Computed values

LiAg₂Ge in Fm-3m, no. 225, on the lattice of LiCu2Ge; PBEsol; average nearest-neighbor distance: 2.516 Å; Ag-site bond length averaged over the 8 nearest neighbours: 2.516 Å
TiMo₂ in I4/mmm, no. 139, on the lattice of WMo2; PBEsol; average nearest-neighbor distance: 2.686 Å; Ti-site bond length averaged over the 8 nearest neighbours: 2.750 Å
ordered Ga₀.₅Al₀.₅N in P3m1, no. 156, +3% biaxial strain in the (0001) plane, other dimensions held; PBEsol; average nearest-neighbor distance: 1.942 Å; minimum first-shell coordination distance d_min of Ga: 1.976 Å; longest Ga–X distance (X = first-shell neighbor): 1.984 Å
Sr3Ga3SiGe2H3 in R3; PBEsol (remark: doubtful); average nearest-neighbor distance: 2.105 Å
MgGeN2 in R-3m, +1.6% uniaxial strain along [0001], other dimensions held; PBEsol; average nearest-neighbor distance: 2.088 Å; minimum first-shell coordination distance d_min of N: 2.046 Å; longest N–X distance (X = first-shell neighbor): 2.216 Å
zinc-blende GaAs in F-43m, +2.4% uniaxial strain along [110], other dimensions held; PBEsol; average nearest-neighbor distance: 2.474 Å; minimum first-shell coordination distance d_min of As: 2.474 Å; longest As–X distance (X = first-shell neighbor): 2.493 Å
Hf2TiZrN4 in I-4m2, on the lattice of Hf2TiNbN4; PBEsol; average nearest-neighbor distance: 2.187 Å; Zr-site bond length averaged over the 6 nearest neighbours: 2.212 Å
hcp Cd, +4.5% shear strain between [0001] and [11-20]; PBEsol; average nearest-neighbor distance: 2.968 Å; minimum first-shell coordination distance d_min of Cd: 2.968 Å; longest Cd–X distance (X = first-shell neighbor): 3.295 Å
ZrSi₂ in Fddd, no. 70, on the lattice of TiSi2; PBEsol; average nearest-neighbor distance: 2.512 Å; Zr-site bond length averaged over the 10 nearest neighbours: 2.663 Å
CsAu in Pm-3m, no. 221, +2.4% biaxial strain in the (110) plane, other dimensions held; PBEsol; average nearest-neighbor distance: 3.624 Å; minimum first-shell coordination distance d_min of Au: 3.624 Å; longest Au–X distance (X = first-shell neighbor): 3.681 Å
Ca2AsBr in R-3m, on the lattice of Ca2AsI; PBEsol; average nearest-neighbor distance: 3.015 Å; Br-site bond length averaged over the 6 nearest neighbours: 3.321 Å
alpha-AlH₃, +2% biaxial strain in the (10-10) plane, other dimensions held; PBEsol; average nearest-neighbor distance: 1.729 Å; minimum first-shell coordination distance d_min of Al: 1.725 Å; longest Al–X distance (X = first-shell neighbor): 1.736 Å
WSiN₂ in P3m1, no. 156, on the lattice of WAlN2; r2SCAN; average nearest-neighbor distance: 1.846 Å; Si-site bond length averaged over the 4 nearest neighbours: 1.777 Å
PbHgO2 in R-3m, on the lattice of BaHgO2; PBEsol; average nearest-neighbor distance: 2.158 Å; Pb-site bond length averaged over the 6 nearest neighbours: 2.672 Å
SrHgO₂ in R-3m, no. 166; PBEsol; average nearest-neighbor distance: 2.109 Å; cell parameter a: 3.825 Å; Sr-site bond length averaged over the 6 nearest neighbours: 2.510 Å
CuAu-ordered Ga₀.₅Al₀.₅As in P-4m2, no. 115, -3.6% uniaxial strain along [001], other dimensions held; PBEsol; average nearest-neighbor distance: 2.424 Å; minimum first-shell coordination distance d_min of As: 2.423 Å; longest As–X distance (X = first-shell neighbor): 2.428 Å
BaSe in Fm-3m, no. 225, on the lattice of BaS; r2SCAN; average nearest-neighbor distance: 3.211 Å; Se-site bond length averaged over the 6 nearest neighbours: 3.211 Å
cubic diamond (C), +2% biaxial strain in the (001) plane, other dimensions held; PBEsol; average nearest-neighbor distance: 1.561 Å; minimum first-shell coordination distance d_min of C: 1.561 Å; longest C–X distance (X = first-shell neighbor): 1.561 Å
γ-ZrH in P42/mmc, +2.25% shear strain between [001] and [100]; PBEsol; average nearest-neighbor distance: 2.022 Å; minimum first-shell coordination distance d_min of Zr: 2.021 Å; longest Zr–X distance (X = first-shell neighbor): 2.030 Å
GaAl2N3 in I4/mmm, -2.25% biaxial strain in the (100) plane, other dimensions held; PBEsol; average nearest-neighbor distance: 1.990 Å; minimum first-shell coordination distance d_min of Ga: 2.032 Å; longest Ga–X distance (X = first-shell neighbor): 2.043 Å
rock-salt LuS, +1.5% biaxial strain in the (001) plane, other dimensions held; PBEsol; average nearest-neighbor distance: 2.654 Å; minimum first-shell coordination distance d_min of Lu: 2.654 Å; longest Lu–X distance (X = first-shell neighbor): 2.693 Å
rock-salt MgO, +1.5% shear strain between [110] and [001]; PBEsol; average nearest-neighbor distance: 2.108 Å; minimum first-shell coordination distance d_min of Mg: 2.108 Å; longest Mg–X distance (X = first-shell neighbor): 2.108 Å
RbN2 in I4/mmm, on the lattice of RbO2; PBEsol; average nearest-neighbor distance: 1.717 Å; d_avg (N site to first-shell neighbours): 1.167 Å
TiZr₂N₃ in P-3m1, no. 164, on the lattice of HfZr2N3; PBEsol; average nearest-neighbor distance: 2.253 Å; Ti-site bond length averaged over the 6 nearest neighbours: 2.209 Å